Computed values

(010)-oriented CuV$_{9}$ surface (Cmmm, #65), 7.9 Å film by MACE-MPA-0 (machine-learned potential) => surface energy 2.28 J/m2
(10$\bar{1}$0)-oriented Al$_{3}$CuHf$_{3}$Ir$_{2}$ surface (P$\bar{6}$2m, #189), 12.4 Å film by PBEsol => surface energy 2.37 J/m2
(100)-oriented AuI$_{2}$Rb$_{3}$ surface (I4/mmm, #139), 7.6 Å film by WC (remark: doubtful: it includes the strain energy of another functional's geometry) => surface energy 0.20 J/m2
(110)-oriented AlPdTiZn surface (F$\bar{4}$3m, #216), 6.5 Å film by optB86b-vdW (remark: doubtful: it includes the strain energy of another functional's geometry) => surface energy 1.61 J/m2
(010)-oriented BaO$_{3}$ surface (Aea2, #41), 14.3 Å film by PBEsol => surface energy 0.38 J/m2
(010)-oriented AlCu$_{5}$Pt$_{6}$ surface (Cmmm, #65), 11.7 Å film by MACE-MPA-0 (machine-learned potential) => surface energy 1.67 J/m2
(0001)-oriented AsTe$_{2}$ surface (P$\bar{3}$m1, #164), 10.9 Å film by PET-OMat-S (machine-learned potential) => surface energy 0.19 J/m2
(100)-oriented CrIr surface (Pmma, #51), 10.4 Å film by rMS-RPBEl (remark: doubtful: it includes the strain energy of another functional's geometry) => surface energy 2.74 J/m2
(110)-oriented Ge$_{2}$NbSi$_{4}$W$_{2}$ surface (I4mm, #107), 6.9 Å film by HSE06 (remark: doubtful: it includes the strain energy of another functional's geometry) => surface energy 2.32 J/m2
(001)-oriented AgAu$_{6}$In$_{3}$ surface (P2$_{1}$/m, #11), 10.1 Å film by PBEsol => surface energy 0.71 J/m2
(010)-oriented Al$_{2}$Ni$_{2}$Ru$_{3}$Ti$_{3}$ surface (Amm2, #38), 4.1 Å film by r2SCAN => surface energy 2.26 J/m2
(100)-oriented BIrNSr surface (P4/nmm, #129), 13.1 Å film by HSE06 (remark: doubtful: it includes the strain energy of another functional's geometry) => surface energy 1.51 J/m2
(11$\bar{2}$0)-oriented AuSiY surface (P6$_{3}$mc, #186), 10.6 Å film by r2SCAN+D3(BJ)-ATM+SOC (remark: doubtful) => surface energy 1.71 J/m2
(100)-oriented CaGeSr surface (P4/nmm, #129), 12.2 Å film by PBEsol => surface energy 0.69 J/m2
Mn2Co3Si (Cmmm), (010) surface, 17.9 Å film by PBEsol => surface energy 2.29 J/m2
(10$\bar{1}$0)-oriented Al$_{4}$Ir$_{2}$LaPd surface (R$\bar{3}$m, #166), 4.9 Å film by r2SCAN => surface energy 1.47 J/m2
AuSnAs (P3m1), (11-20) surface, 7.8 Å film by r2SCAN => surface energy 0.61 J/m2
(110)-oriented GaPdRhZn surface (P4mm, #99), 10.7 Å film by LDA (remark: doubtful: it includes the strain energy of another functional's geometry) => surface energy 1.59 J/m2
(001)-oriented CrB-type nickel monoboride surface, 7.4 Å film by SevenNet-l3i5 (machine-learned potential) => surface energy 2.03 J/m2
(100)-oriented C$_{2}$FeSc surface (P4/nmm, #129), 9.9 Å film by PBEsol => surface energy 2.35 J/m2
Pd (Fm-3m), (311) surface, 8.2 Å film by PBEsol => surface energy 1.99 J/m2; vs measured: Pd (fcc, Fm-3m): mean surface energy 2.1 J/m²
SrAl2H2 (P-3m1), (11-20) surface, 6.8 Å film by r2SCAN (remark: doubtful: it includes the strain energy of another functional's geometry) => surface energy 1.17 J/m2
(11$\bar{2}$0)-oriented CoNi$_{2}$Pt$_{2}$Si$_{4}$ surface (P3m1, #156), 7.8 Å film by r2SCAN+rVV10 => surface energy 1.90 J/m2
(11$\bar{2}$0)-oriented BaGa$_{2}$Pd$_{2}$Y surface (P$\bar{3}$m1, #164), 9.0 Å film by SCAN+rVV10 (remark: doubtful: it includes the strain energy of another functional's geometry) => surface energy 1.12 J/m2